Calculated properties

cubic TiCoRuSi (space group F-43m); r2SCAN meta-GGA; interband ε2 (3 eV): 25; interband ε2 (5 eV): 13
YMg3Pd (space group P21/m); r2SCAN meta-GGA; interband ε2 (3 eV): 7.5; interband ε2 (5 eV): 4.0
orthorhombic Lu2AlSi2 (space group Immm); r2SCAN meta-GGA; interband ε2 (3 eV): 17; interband ε2 (5 eV): 10
HfZr2 (space group Cmcm); r2SCAN meta-GGA; interband ε2 (3 eV): 17; interband ε2 (5 eV): 7.7
tetragonal Pd5CuAg2 (space group I4/mmm); r2SCAN meta-GGA; interband ε2 (0.5 eV): 51; interband ε2 (0.75 eV): 43; interband ε2 (1 eV): 32; interband ε2 (1.25 eV): 25; interband ε2 (1.5 eV): 19; interband ε2 (2 eV): 14
hexagonal Hf5Sn3O (space group P63/mcm); r2SCAN meta-GGA; interband ε2 (3 eV): 14; interband ε2 (5 eV): 10
orthorhombic NbW5 (space group Cmmm); r2SCAN meta-GGA; interband ε2 (3 eV): 21; interband ε2 (5 eV): 21
monoclinic Ba3Cd2Sb4 (space group C2/m); r2SCAN+rVV10; interband ε2 (0.5 eV): 1.1; interband ε2 (0.75 eV): 1.2; interband ε2 (1 eV): 1.8; interband ε2 (1.25 eV): 2.0; interband ε2 (1.5 eV): 2.7; interband ε2 (2 eV): 9.1
monoclinic WMoPt3 (space group C2/m); r2SCAN meta-GGA; interband ε2 (3 eV): 24; interband ε2 (5 eV): 11
orthorhombic Hf3RhSi3 (space group Cmcm); r2SCAN meta-GGA; interband ε2 (3 eV): 13; interband ε2 (5 eV): 10
orthorhombic Y3Mg2Ru (space group Cmmm); r2SCAN meta-GGA; interband ε2 (0.5 eV): 83; interband ε2 (0.75 eV): 41; interband ε2 (1 eV): 21; interband ε2 (1.25 eV): 18; interband ε2 (1.5 eV): 20; interband ε2 (2 eV): 20
monoclinic WRh6Pt2 (space group C2/m); r2SCAN meta-GGA; interband ε2 (0.5 eV): 222; interband ε2 (0.75 eV): 134; interband ε2 (1 eV): 92; interband ε2 (1.25 eV): 65; interband ε2 (1.5 eV): 53; interband ε2 (2 eV): 38
hexagonal TmRhIn (space group P-62m); r2SCAN meta-GGA; interband ε2 (3 eV): 13; interband ε2 (5 eV): 7.1
monoclinic Ba3In4Sn2 (space group C2/m); r2SCAN meta-GGA; interband ε2 (0.5 eV): 21; interband ε2 (0.75 eV): 16; interband ε2 (1 eV): 14; interband ε2 (1.25 eV): 18; interband ε2 (1.5 eV): 19; interband ε2 (2 eV): 19
cubic TiPtAuZn (space group F-43m); r2SCAN meta-GGA; interband ε2 (0.5 eV): 85; interband ε2 (0.75 eV): 51; interband ε2 (1 eV): 24; interband ε2 (1.25 eV): 18; interband ε2 (1.5 eV): 18; interband ε2 (2 eV): 13
orthorhombic LaRhSi2 (space group Pnma); r2SCAN meta-GGA; interband ε2 (3 eV): 14; interband ε2 (5 eV): 8.8
orthorhombic CaRu4Si2 (space group Cmmm); r2SCAN meta-GGA; interband ε2 (0.5 eV): 14; interband ε2 (0.75 eV): 30; interband ε2 (1 eV): 33; interband ε2 (1.25 eV): 34; interband ε2 (1.5 eV): 34; interband ε2 (2 eV): 34
Ti6FeRu5 (space group Immm); r2SCAN meta-GGA; interband ε2 (3 eV): 27; interband ε2 (5 eV): 14
tetragonal La2Pd4InAs3 (space group P-4m2); r2SCAN meta-GGA; interband ε2 (0.5 eV): 80; interband ε2 (0.75 eV): 36; interband ε2 (1 eV): 25; interband ε2 (1.25 eV): 16; interband ε2 (1.5 eV): 17; interband ε2 (2 eV): 16
tetragonal LaAgAl2Si (space group I4mm); r2SCAN meta-GGA; interband ε2 (3 eV): 16; interband ε2 (5 eV): 7.0
cubic MgPdAgZn (space group F-43m); r2SCAN meta-GGA; interband ε2 (3 eV): 4.4; interband ε2 (5 eV): 4.6
tetragonal YZn2Si2 (space group I4/mmm); r2SCAN meta-GGA; interband ε2 (3 eV): 14; interband ε2 (5 eV): 9.5
orthorhombic Mg3In2Ga (space group Cmmm); r2SCAN meta-GGA; interband ε2 (3 eV): 8.9; interband ε2 (5 eV): 1.5
Pd5Au6Bi (space group Immm); r2SCAN meta-GGA; interband ε2 (3 eV): 10; interband ε2 (5 eV): 6.1
Y4GeSb2As (space group P2/m); r2SCAN+rVV10; interband ε2 (0.5 eV): 27; interband ε2 (0.75 eV): 27; interband ε2 (1 eV): 16; interband ε2 (1.25 eV): 11; interband ε2 (1.5 eV): 10; interband ε2 (2 eV): 8.1
monoclinic Ba2Pd6PtP (space group C2/m); r2SCAN meta-GGA; interband ε2 (0.5 eV): 39; interband ε2 (0.75 eV): 32; interband ε2 (1 eV): 25; interband ε2 (1.25 eV): 22; interband ε2 (1.5 eV): 20; interband ε2 (2 eV): 19
orthorhombic Hf3Ni5 (space group Cmcm); r2SCAN meta-GGA; interband ε2 (0.5 eV): 87; interband ε2 (0.75 eV): 65; interband ε2 (1 eV): 54; interband ε2 (1.25 eV): 44; interband ε2 (1.5 eV): 32; interband ε2 (2 eV): 22
orthorhombic Mg6Ag2Zn (space group Immm); r2SCAN meta-GGA; interband ε2 (0.5 eV): 141; interband ε2 (0.75 eV): 107; interband ε2 (1 eV): 72; interband ε2 (1.25 eV): 41; interband ε2 (1.5 eV): 29; interband ε2 (2 eV): 16
orthorhombic ScCuAl2 (space group Cmcm); r2SCAN meta-GGA; interband ε2 (0.5 eV): 33; interband ε2 (0.75 eV): 31; interband ε2 (1 eV): 41; interband ε2 (1.25 eV): 36; interband ε2 (1.5 eV): 32; interband ε2 (2 eV): 25
tetragonal Ta3MoFe2 (space group P4/mmm); r2SCAN meta-GGA; interband ε2 (3 eV): 19; interband ε2 (5 eV): 16
orthorhombic ScPd2 (space group Pnma); r2SCAN meta-GGA; interband ε2 (0.5 eV): 46; interband ε2 (0.75 eV): 35; interband ε2 (1 eV): 21; interband ε2 (1.25 eV): 25; interband ε2 (1.5 eV): 23; interband ε2 (2 eV): 17
tetragonal Ba2Au3Al4Ge (space group P-4m2); r2SCAN meta-GGA; interband ε2 (3 eV): 11; interband ε2 (5 eV): 5.5